| formula | symmetry | system | method | remark | Hall carrier concentration nH at 295 K (from the magnitude of the mean RH) [×10²² cm⁻³] | μH/λ at 295 K (mean free path λ in nm) [cm²/(V s)] |
|---|---|---|---|---|---|---|
| hafnium cobalt silicide (HfCo₂Si₂) | I4/mmm | r2SCAN lattice parameters and atomic positions | r²SCAN + Boltzmann transport with a constant mean free path | this method missed its lab check; the bands' parts of the mean Hall coefficient nearly cancel, so unequal scattering could change even its sign | 26.8 | 0.183 |
| HfNi4P2 | P42/mnm | r2SCAN structure | r²SCAN + Boltzmann transport with a constant mean free path | this method missed its lab check | 7.72 | 0.679 |
| Rb₂Au₃ intermetallic | Immm | r2SCAN-relaxed structure, a < b < c | PBEsol + Boltzmann transport with a constant mean free path | the same calculation in r2SCAN missed its lab check; so anisotropic that a polycrystal's value can lie far from the mean | 1.60 | 1.31 |
| niobium phosphide (Nb₇P₄) | C2/m | r2SCAN-relaxed structure, b < c < a | LAK + Boltzmann transport with a constant mean free path | the same calculation in r2SCAN missed its lab check | 2.46 | 1.19 |
| Sc₂RuIn intermetallic | P4/mmm | r2SCAN lattice parameters and atomic positions | HSE06 + Boltzmann transport with a constant mean free path | the same calculation in r2SCAN missed its lab check | 1.26 | 2.56 |
| rocksalt ZrP | - | r2SCAN lattice parameters and atomic positions | r²SCAN + Boltzmann transport with a constant mean free path | this method missed its lab check | 3.38 | 1.95 |
| YAu2Si2 | I4/mmm | r2SCAN structure | LAK + Boltzmann transport with a constant mean free path | the same calculation in r2SCAN missed its lab check | 1.67 | 2.12 |
| Li | Fm-3m | r2SCAN lattice parameters and atomic positions | LAK + Boltzmann transport with a constant mean free path | the same calculation in r2SCAN missed its lab check | 5.40 | 1.20 |